We ran r²SCAN on antimony-site gold (AuSb) in tetradymite-type Sb$_2$SeTe$_2$ (1 out of 14) (remark: doubtful: it includes the strain energy of another functional's geometry) and found that its substitution energy is 1.07 eV.

We ran PBEsol on perovskite CsCaH3 (Pm-3m) and found that its hole mass (harmonic mean over directions) is 0.785 m_e, its shear modulus (Hill average) is 20.72 GPa, its Young's modulus (Hill average) is 48.82 GPa, its elastic constant C11 is 54.44 GPa, its elastic constant C12 is 10.66 GPa and its elastic constant C44 is 19.98 GPa.

We ran r²SCAN+rVV10 on Hf$_6$CoPd$_2$(010) (Amm2, orthorhombic) (20.6 Å thin film) and found that its density of states within about 0.2 eV of the Fermi level is 0.931 states/eV per atom.

When BaSr$_2$Ru$_3$O$_9$ (R3m, rhombohedral) is calculated with LDA (remark: doubtful: it includes the strain energy of another functional's geometry), the energy of mixing from BaRuO3 and SrRuO3 in the R-3m structure is 4.118 meV/atom.